Simulation summary

formula	space group	system	measured	functional	result
tetragonal W2Fe2GaSb(1 0 1) slab	No. 122	spin polarisation off	-	r2SCAN+rVV10	surface formation energy 2.90 J/m²
monoclinic stannous sulfide (SnS)	No. 14	spin polarisation off	SnS (Pnma): formation enthalpy -100 kJ/mol (298 K)	r2SCAN+rVV10	E_form -0.50 eV atom⁻¹
rhombohedral Cd4Ta3SbO14	No. 166	-	-	HSE06	calculated smallest direct band-gap energy Eg,dir 4.03 eV; calculated band gap with SOC 3.61 eV; crystal density 7.97 g cm⁻³; energy relative to competing phases -4 meV/atom
cubic IrBe2Al	No. 225	-	-	r2SCAN+rVV10	crystal density 9.03 g cm⁻³; energy relative to competing phases 311 meV/atom; cohesive energy (E_coh) 5.19 eV atom⁻¹; DOS at EF 0.33 per eV per atom